regular network In-O bond near the interface of a-InGaZnO₄ with an a-Al₂O₃ overlayer, 2.0 Å into the amorphous InGaZnO4 from interface 1, total charge 0, reaction: among the atoms of In-O + HF, a step that breaks In-O, In-O, In-O, In-O, Zn-O, O-Al and O-H and forms In-O, In-O, In-F, In-O, O-Al, O-Al and O-H by r2SCAN + harmonic transition-state theory (remark: one path at one site in one model; a more direct path may be much lower; only H's modes are counted; no tunnelling; not checked against measurements) => H/D KIE for the forward step at 125 °C 1.8, H/D KIE for the forward step at 400 °C 1.5, kinetic isotope effect on the reverse rate constant, k_H/k_D, at 125 °C 1.9, kinetic isotope effect on the reverse rate constant, k_H/k_D, at 400 °C 1.6
Si dangling bond backed by three C near the nitrided SiO₂/4H-SiC interface on the polar faces, 0.7 Å into the 4H-SiC from interface 1, the Si face, (0001), of 4H-SiC against nitrided SiO2, total charge 0, reaction: Si-H + H′2 → Si-H′ + HH′ by r2SCAN + harmonic transition-state theory (remark: one path at one site in one model; only H's modes are counted; no tunnelling; the same calculation in HSE06 missed its lab check) => H/D KIE for the forward step at 125 °C 2.3, H/D KIE for the forward step at 400 °C 2.1, kinetic isotope effect on the reverse rate constant, k_H/k_D, at 125 °C 2.2, kinetic isotope effect on the reverse rate constant, k_H/k_D, at 400 °C 2.1
O vacancy near the interface of amorphous Al₂O₃ on bixbyite In₂O₃(001), 2.4 Å into the bixbyite In2O3 from interface 1, total charge 0, reaction: the O vacancy + H2 → 2 H on its cations by r2SCAN + harmonic transition-state theory (remark: one path at one site in one model; only H's modes are counted; no tunnelling; not checked against measurements) => H/D KIE for the forward step at 125 °C 5.6, H/D KIE for the forward step at 400 °C 3.1
normal O site near the interface of an amorphous Al₂O₃ film on amorphous In₃GaZn₂O₈, 0.1 Å into the amorphous In3GaZn2O8 from interface 1, total charge +1, reaction: O-H → H on another O, sought towards the channel's middle by r2SCAN + harmonic transition-state theory (remark: one path at one site in one model; only H's modes are counted; no tunnelling; not checked against measurements) => H/D KIE for the forward step at 125 °C 3.5, H/D KIE for the forward step at 400 °C 2.2, kinetic isotope effect on the reverse rate constant, k_H/k_D, at 125 °C 3.5, kinetic isotope effect on the reverse rate constant, k_H/k_D, at 400 °C 2.3
intact Si–O bond close to the interface between amorphous SiO₂ and the amorphous InGaZnO₄ beneath it (model 2), 2.1 Å into the amorphous SiO2 from interface 1, total charge 0, reaction: Si-O + H2O → Si-OH + H-O by r2SCAN + harmonic transition-state theory (remark: one path at one site in one model; may include a change elsewhere in the stack; only H's modes are counted, with one too many at the saddle; no tunnelling; not checked against measurements) => H/D KIE for the forward step at 125 °C 1.3, H/D KIE for the forward step at 400 °C 1.2, kinetic isotope effect on the reverse rate constant, k_H/k_D, at 125 °C 1.1, kinetic isotope effect on the reverse rate constant, k_H/k_D, at 400 °C 1.1
near-interfacial V_O in an amorphous HfO₂/InGaZnO₄ bilayer, both layers amorphous, 0.7 Å into the amorphous HfO2 from interface 2, total charge +1, reaction: H in the O vacancy → the vacancy + H on a nearby anion by r2SCAN + harmonic transition-state theory (remark: one path at one site in one model; only H's modes are counted; no tunnelling; not checked against measurements) => H/D KIE for the forward step at 125 °C 1.8, H/D KIE for the forward step at 400 °C 1.6, kinetic isotope effect on the reverse rate constant, k_H/k_D, at 125 °C 4.0, kinetic isotope effect on the reverse rate constant, k_H/k_D, at 400 °C 2.3
germanium dangling bond backed by three germanium atoms near the interface between nitrided GeO₂ and (001) germanium, 0.9 Å into the Ge from interface 2, total charge 0, reaction: Ge• + H2 → Ge-H + H by r2SCAN + harmonic transition-state theory (remark: one path at one site in one model; the released atom ends up bonded, not free; only H's modes are counted; no tunnelling; not checked against measurements) => H/D KIE for the forward step at 125 °C 4.8, H/D KIE for the forward step at 400 °C 2.8, kinetic isotope effect on the reverse rate constant, k_H/k_D, at 125 °C 3.7, kinetic isotope effect on the reverse rate constant, k_H/k_D, at 400 °C 2.1
regular Si-N bond near the interface of nitrided SiO2 on Si(001), 1.5 Å into the amorphous SiO2 from interface 1, total charge 0, reaction: Si-N + H2 → Si-H + H-N by r2SCAN + harmonic transition-state theory (remark: one path at one site in one model; may include a change elsewhere in the stack; the reactants have a lower arrangement; only H's modes are counted; no tunnelling; not checked against measurements) => H/D KIE for the forward step at 125 °C 1.9, H/D KIE for the forward step at 400 °C 1.9
N vacancy near the interface of Si₃N₄ on the polar faces of GaN, 1.8 Å into the amorphous Si3N4 from interface 2, the N face, (000-1), of GaN against Si3N4, total charge +2, reaction: H in the N vacancy → the vacancy + H on a nearby anion by r2SCAN + harmonic transition-state theory (remark: one path at one site in one model; only H's modes are counted; no tunnelling; not checked against measurements) => H/D KIE for the forward step at 125 °C 2.0, H/D KIE for the forward step at 400 °C 1.7, kinetic isotope effect on the reverse rate constant, k_H/k_D, at 125 °C 3.6, kinetic isotope effect on the reverse rate constant, k_H/k_D, at 400 °C 2.2
Si dangling bond (backed by one Ge, one O and one Si) near the interface of HfO₂/SiO₂ on Si₀.₇₅Ge₀.₂₅(001) strained to Si, 0.6 Å into the Si0.75Ge0.25 from interface 1, the upper (001) face of Si0.75Ge0.25 against SiO2, total charge 0, reaction: Si• + H2S → Si-SH + H by r2SCAN + harmonic transition-state theory (remark: one path at one site in one model; the released atom ends up bonded, not free; more than one step, with one saddle converged; only H's modes are counted, with one too many at the saddle; no tunnelling; not checked against measurements) => H/D KIE for the forward step at 125 °C 0.9, H/D KIE for the forward step at 400 °C 0.9, kinetic isotope effect on the reverse rate constant, k_H/k_D, at 125 °C 0.6, kinetic isotope effect on the reverse rate constant, k_H/k_D, at 400 °C 0.7
a Si dangling bond (backed by two Si and one O) near the interface of HfO2/SiO2 on Si(001), 0.6 Å into the Si from interface 1, the upper (001) face of Si against SiO2, total charge +1, reaction: Si-H + H in a bond of the channel → bare Si + H2 by r2SCAN + harmonic transition-state theory (remark: one path at one site in one model; the reactants have a lower arrangement; only H's modes are counted; no tunnelling; the same calculation in HSE06 missed its lab check) => H/D KIE for the forward step at 125 °C 2.5, H/D KIE for the forward step at 400 °C 1.8
Ga dangling-bond centre with two As and one O neighbours near the interface of Al₂O₃ and cation-terminated In₀.₅Ga₀.₅As(001), 0.5 Å into the In0.5Ga0.5As from interface 1, the upper cation-terminated (001) face of In0.5Ga0.5As against Al2O3, total charge 0, reaction: Ga• + H2O → Ga-OH + H by r2SCAN + harmonic transition-state theory (remark: one path at one site in one model; the released atom ends up bonded, not free; the reactants have a lower arrangement; only H's modes are counted; no tunnelling; not checked against measurements) => H/D KIE for the forward step at 125 °C 5.0, H/D KIE for the forward step at 400 °C 2.6